Computed values

* TiSn2O6 in Cmm2, #35: HSE06 hybrid DFT total magnetic moment per atom 0.0 Bohr magnetons per atom
* Ca6TiO8 in Fm-3m, #225: r2SCAN meta-GGA total magnetic moment per atom 0.0 Bohr magnetons per atom
* Bi12SnO20 in I23: r2SCAN meta-GGA total magnetic moment per atom 0.0 Bohr magnetons per atom
* Ba2IrNbO6 in Fm-3m, #225: r2SCAN meta-GGA total magnetic moment per atom 0.0 Bohr magnetons per atom